First-principles data

## interface between Nb and a-HfSiO₄
r2SCAN meta-GGA results
remark: a learned potential made the glass; this method failed a lab check: effective work function on HfO₂
EWF: 4.01 eV

## interface between Cr₃Ir and a-Al₂O₃
r2SCAN meta-GGA results
remark: a learned potential made the glass; this method failed a lab check: effective work function on HfO₂
EWF: 4.35 eV